First-principles data

DFT-LDA run on Ge4TeSe3 [R3m] finished: elastic modulus C44 = 41.84 GPa, max. Γ phonon freq. (computed cell) = 145.8 cm^-1, formation energy referenced to the R3m phases of GeTe and GeSe = 25.48 meV/atom, Poisson's ratio (Voigt–Reuss–Hill average) = 0.225, longitudinal wave velocity of the polycrystalline aggregate = 3.942 km/s, S-wave velocity of the polycrystalline material = 2.347 km/s
rigid-ion Morse (force field) run on high-pressure clinoenstatite (MgSiO3) [C2/c], -1.5% biaxial strain in the (001) plane finished: lowest optical-branch frequency at the BZ center (negative for an imaginary mode) = 102.9 cm^-1